Computed values

HSE06 hybrid DFT gives a substitutional Sr impurity at the Si site (Sr_Si) in GeSi3 [P-4m2, No. 115] (ordered alloy, 2g site coordinated by 2 Si and 2 Ge, mean distance 2.38 Å) a nearest-neighbor Sr-Si distance (charge state +1) of 2.90 Å, a Sr dopant offset from the lattice site at q = +1 of 1.06 Å, a nearest-neighbor Sr-Si distance (charge state 0) of 2.93 Å, a Sr dopant offset from the lattice site at q = 0 of 1.07 Å, a nearest-neighbor Sr-Ge distance (charge state -1) of 3.00 Å and a Sr dopant offset from the lattice site at q = -1 of 1.04 Å.

HSE06 hybrid DFT gives a substitutional Sr impurity at the C site (Sr_C) in 4H-CSi (2a site, CN = 4 (Si), d_avg = 1.89 Å) a nearest-neighbor Sr-Si distance (charge state +1) of 2.53 Å, a Sr dopant offset from the lattice site at q = +1 of 0.90 Å, a nearest-neighbor Sr-C distance (charge state -1) of 2.51 Å and a Sr dopant offset from the lattice site at q = -1 of 0.89 Å.